When Zn2SnSiBi4 (space group I-4, tetragonal) is calculated with r²SCAN, the formation energy from the elements is 0.13 eV per atom.
When HfTi2Se6 (space group C2/m) is calculated with vdW-DF-cx (remark: doubtful: it includes the strain energy of another functional's geometry), the formation energy from the elements is -1.25 eV per atom.
When Mn8CrVZr6 (space group I4/mmm, tetragonal) is calculated with PBEsol (remark: doubtful), the formation energy from the elements is -0.02 eV per atom.
We ran LDA on InAl3N2P2 (space group Cmm2) (remark: doubtful: it includes the strain energy of another functional's geometry) and found that its formation energy from the elements is -0.65 eV per atom.
When Ga5N3As2 (space group R3m, rhombohedral) is calculated with PBEsol, the formation energy from the elements is -0.17 eV per atom.
When AgBiSe2 (space group R3m) is calculated with LDA, the formation energy from the elements is -0.05 eV per atom. In experiments on AgBiSe2 (P-3m1), the formation enthalpy is -94.1 kJ/mol, or -0.244 eV/atom (298 K, EMF).
When MoMg3N3 (space group Cmcm, orthorhombic) is calculated with WC (remark: doubtful: it includes the strain energy of another functional's geometry), the formation energy from the elements is -0.84 eV per atom.
When AgCaAs2 (space group P4/nmm, tetragonal) is calculated with HSE06 (remark: doubtful: it relaxed to a cell whose proportions differ from the given one's by over 8%), the formation energy from the elements is -0.47 eV per atom.